DFT results

formula  system  method  remark  quadrupole coupling C_Q of ¹⁷O [MHz]
amorphous In-Ga-Zn-O (In:Ga:Zn = 2:3:1)  O atom (bonded to 3 Ga; 3.96 Å from the defect) at interstitial H (charge +1; as a hydroxyl; nearest metals Ga at 2.3 Å, Zn at 2.5 Å, In at 2.6 Å, Ga at 3.0 Å and In at 3.2 Å)  HSE06 on r²SCAN geometries  such values missed their lab check; a learned potential made the glass  5.42
amorphous In-Ga-Zn-O (In:Ga:Zn = 2:1:3)  O atom (bonded to 2 In and 2 Zn; 3.61 Å from the defect) at interstitial H (charge -1; as a hydroxyl; nearest metals Zn at 2.3 Å, In at 2.5 Å, Zn at 2.6 Å, In at 2.8 Å and In at 2.8 Å)  LAK on r²SCAN geometries  such values missed their lab check; a learned potential made the glass; it may ionize in a larger cell; metals trap two of the electrons, and in HSE06 such forms are almost never as stable as charge +1  2.30